Calculated properties

* Zr4V4W3Re [C2/m, no. 12]: MS2 mean density of states in a window of roughly ±0.4 eV centred on E_F 0.940 states/eV per atom
* GeSiO4 [I-4]: PBE mean atomic volume 15.9 Å3/atom
* VSnSe4, 2D slab, in the TaSnSe4 lattice: LDA mean density of states in a window of roughly ±0.2 eV centred on E_F 0.510 states/eV per atom
* SrIr2 [Fd-3m], -3.6% uniaxial strain along [111]: PBE strain-induced change in total energy 13.42 meV atom⁻¹, uniaxial stress σ (positive in tension) -6.118 GPa
* Co3Ag3Sn2 [Pmm2]: PBEsol net magnetic moment μ 0.51 Bohr magnetons per atom
* CuSnP2 [I-42d, no. 122]: optB86b-vdW (remark: doubtful: it includes the strain energy of another functional's geometry) formation energy from the elements 0.00 eV per atom
* SnZnO2 [Cm, no. 8]: LDA (remark: doubtful: it includes the strain energy of another functional's geometry) formation energy from the elements -1.44 eV per atom
* HfWSbP [Imm2, no. 44], ε_biax = -2.4% in the (001) plane: PET-MAD-S 1.6 (machine-learned potential) strain-induced change in total energy 18.86 meV atom⁻¹, mean biaxial stress (tension positive) -6.564 GPa